DFT results

compound  functional  remark  ΔH_rxn at 298 K [kJ/mol]
the gas-phase reaction WCl5 + H2 → WHCl4 + HCl  r²SCAN-D4//PBE0-D3(BJ)  not checked against measurements; spin-orbit coupling is treated only roughly  89.9